First-principles data

compound	case	functional	remark	result
O2/TiN(100) adsorption system with a bare substrate	coverage 0.86 per nm², intact	vdW-DF2	the same calculation in r2SCAN+rVV10 missed its lab check	adsorption energy (negative if bound) -3.30 eV
CHCOH on the (0001) surface of cobalt	-	r2SCAN+rVV10//rev-vdW-DF2	the same calculation in rev-vdW-DF2 missed its lab check	adsorption energy (negative if bound) -3.46 eV; formation energy (against CH4(g), H2O(g) and H2(g)) 2.52 eV
thiophene adsorbed on amorphous SiO2 with 4.1 OH per nm²	coverage 0.69 per nm², intact	r2SCAN+rVV10	this method missed its lab check; one small patch, and a learned potential made the glass; the surface is metastable, as it has a lower form	adsorption energy (negative if bound) -0.64 eV
AlCl3/α-Al2O3(0001) adsorption system, bare surface	coverage 0.73 per nm², intact	RPBE-D3//r2SCAN+rVV10	not checked against measurements; counts from the monomer, though the vapour can be largely dimers	adsorption energy (negative if bound) -5.08 eV
CoCp(CO)2 adsorbed on Al/Co-terminated CoAl(110)	-	rev-vdW-DF2	this method missed its lab check; the program warned about an electronic state	adsorption energy (negative if bound) -2.89 eV; formation energy (against Co(s), CH4(g), H2O(g) and H2(g)) 6.86 eV
O3 adsorbed on fluorinated rutile SnO2(110) with 4.7 terminal and 4.7 bridging F per nm²	coverage 0.78 per nm², intact	rev-vdW-DF2//r2SCAN+rVV10	not checked against measurements; depends on the slab's thickness	adsorption energy (negative if bound) -0.23 eV
MoOCl4 on H-terminated Si0.5Ge0.5(100)-(2×1), with one H per dimer atom	coverage 0.82 per nm², intact	HSE06-D3//r2SCAN+rVV10	not checked against measurements; its spin isn't that in which it was relaxed; the program warned about an electronic state; the gap nearly closes, so it's sensitive to the cell and method; one random arrangement of the alloy	adsorption energy (negative if bound) -1.02 eV
SiF4 on the Ni/Si-terminated (111) surface of NiSi	-	RPBE//rev-vdW-DF2	the same calculation in rev-vdW-DF2 missed its lab check	adsorption energy (negative if bound) 0.09 eV; formation energy (against HF(g), SiH4(g) and H2(g)) -4.54 eV
In(NMe2)3 adsorbed on bare β-Ga2O3(010)	coverage 0.73 per nm², intact	HSE06-D3//r2SCAN+rVV10	not checked against measurements; counts from the monomer, though the vapour can be largely dimers; the surface is metastable, as it has a lower form	adsorption energy (negative if bound) -5.87 eV
H2S on the AlN(0001) surface with 3/4 ML NH2 and 1/4 ML NH3 on the top Al atoms	coverage 1.00 per nm², intact	ωB97M-V//r2SCAN+rVV10	not checked against measurements; the slab has an unscreened polarization field	adsorption energy (negative if bound) -0.23 eV
CH3N(CH3)CH2C(CH3)O on the Al/Ni-terminated (110) surface of NiAl	-	RPBE//rev-vdW-DF2	the same calculation in rev-vdW-DF2 missed its lab check	adsorption energy (negative if bound) 0.18 eV; formation energy (against CH4(g), H2O(g), NH3(g) and H2(g)) 6.56 eV
SiH2(NHtBu)2 adsorbed on hydroxylated bixbyite Y2O3(111), with 3.1 bridging OH per nm²	coverage 0.52 per nm², intact	r2SCAN+rVV10	not checked against measurements	adsorption energy (negative if bound) -2.14 eV
RuO4 adsorbed on hydroxylated monoclinic HfO2(-111), with 2.3 terminal OH, 2.3 bridging OH and 2.3 H2O per nm²	coverage 0.76 per nm², intact	HSE06-D3//r2SCAN+rVV10	not checked against measurements; a bond of the surface opens	adsorption energy (negative if bound) -0.66 eV
AlEt3 adsorbed on Si(111), with one CH3 on each top Si atom	coverage 0.87 per nm², intact	HSE06-D3//r2SCAN+rVV10	not checked against measurements; counts from the monomer, though the vapour can be largely dimers	adsorption energy (negative if bound) -0.62 eV
dicobalt hexacarbonyl tert-butylacetylene adsorbed on a free monolayer of WSe2	coverage 0.66 per nm², intact	rev-vdW-DF2//r2SCAN+rVV10	not checked against measurements	adsorption energy (negative if bound) -0.70 eV
H2S on clean monoclinic WO3(001)	coverage 0.92 per nm², intact	ωB97M-V//r2SCAN+rVV10	not checked against measurements	adsorption energy (negative if bound) -0.79 eV